{"compound": "WSiGe", "space_group": "Pmmn", "system": "(010) surface, 16.0 Å film", "method": "DFT (PBEsol)", "E_surf [J/m^2]": 2.3}
{"compound": "Zn2SSe(11-20) surface", "space_group": "R3m", "system": "slab thickness = 3.9 Å", "method": "TPSS", "remark": "doubtful: it includes the strain energy of another functional's geometry", "E_surf [J/m^2]": 0.3}
{"compound": "HfVO4", "space_group": "Cmmm", "system": "neutral point defect Vac_{O} (next to 2 Hf and 1 V), pure-element reservoirs, 24-atom supercell", "method": "BLYP", "remark": "doubtful: it includes the strain energy of another functional's geometry", "formation energy E_f [eV]": 5.0}
{"compound": "InGa3P4", "space_group": "Cm", "system": "(010) surface, 3.9 Å film", "method": "DFT (PBEsol)", "E_vac − E_VBM [eV]": 5.5}
{"compound": "Sc3In2N5", "space_group": "C2/m", "method": "HSE06 hybrid DFT", "calculated VBM–CBM gap [eV]": 2.6}
{"compound": "Mg2SnS3(10-10) surface", "space_group": "P-3m1", "system": "slab thickness = 16.4 Å", "method": "optB86b-vdW", "calculated VBM–CBM gap [eV]": 0.8}
{"compound": "rutile-type iridium oxide", "system": "neutral point defect H_{i}, 24-atom host supercell, O-rich regime", "method": "RPBE", "remark": "doubtful: it includes the strain energy of another functional's geometry", "formation energy E_f [eV]": 0.5}
{"compound": "β1-trinickel silicide", "system": "neutral point defect V_{Ni}, 32-atom host supercell, Si-rich regime", "method": "SevenNet-0 (machine-learned potential)", "formation energy E_f [eV]": 0.2}